Computed values

compound, symmetry, system, functional, remark, result
wurtzite GaN, P63mc, "P on N's site next to interstitial H, charge -1, Cs symmetry", r2SCAN meta-GGA, -, d_min(H–Ga) at the defect 1.635 Å; total spin moment m_spin 0 μB
alpha-Al2O3, R-3c, "Ga on Al's site next to interstitial H, charge -1, C3 symmetry", r2SCAN meta-GGA, -, d(H–Ga) at the defect 1.582 Å; total spin moment m_spin 0 μB
β-Ga2O3, C2/m, "vacancy of O next to interstitial H, charge +1, at a 3-fold site of O, Cs symmetry", r2SCAN meta-GGA, the H fills the vacancy, d(H–Ga) at the defect 1.627 Å; total spin moment m_spin 0 μB